First-principles data

gaseous NbCl4(NEtMe)⁻, doublet, anion of: tetrachloro(ethylmethylamido)niobium
functional: ωB97X-D3(BJ)
shortest Nb-Cl distance (center to ligand): 2.376 Å
longest Nb-Cl distance (center to ligand): 2.429 Å
Nb-N distance: 1.934 Å
smallest Cl-Nb-Cl angle: 88 degrees
largest Cl-Nb-Cl angle: 170 degrees
smallest Cl-Nb-N angle: 95 degrees